[optB88-vdW//r²SCAN+rVV10] amorphous Si3N4 with 4.3 NH2 and 4.3 NH per nm², (cyclopentadienyl)tris(dimethylamido)hafnium adsorbed on a full inhibitor layer of acetylacetone (enol) (bound by Hacac + NH2* → C5H7O2* + NH3; 3.4 per nm²), less one molecule per cell,, 1.16 nm² cell (remark: not checked against measurements; one patch of a glass that a learned potential made; the slab has a lower form): adsorption energy of the intact molecule, negative when bound = -1.16 eV
[rev-vdW-DF2//r²SCAN+rVV10] OH-terminated amorphous SiO2 (4.1 OH nm⁻²), bis(cyclopentadienyl)dimethylhafnium adsorbed on a full inhibitor layer of butylphosphonic acid (bound by BuPO3H2 + OH* → PC4H10O3* + H2O; 3.4 per nm²), supercell area of 1.45 nm² (remark: not checked against measurements; one patch of a glass that a learned potential made; the slab has a lower form): adsorption energy of the intact molecule, negative when bound = -0.77 eV
[optB88-vdW//r²SCAN+rVV10] bare (0001) face of ruthenium, HfCl4 adsorbed on a full inhibitor layer of 2,2,6,6-tetramethyl-3,5-heptanedione (enol) (bound by Hthd → C11H19O2* + ½ H2; 1.9 per nm²), less one molecule per cell,, supercell area of 1.57 nm² (remark: not checked against measurements): adsorption energy of the intact molecule, negative when bound = -2.61 eV
[optB88-vdW//r²SCAN+rVV10] bare (110) face of tungsten, (cyclopentadienyl)tris(dimethylamido)hafnium adsorbed on a full inhibitor layer of C6H6 (bound by C6H6 → C6H5* + ½ H2; 2.7 per nm²), less one molecule per cell,, supercell area of 1.48 nm² (remark: not checked against measurements): adsorption energy of the intact molecule, negative when bound = -1.71 eV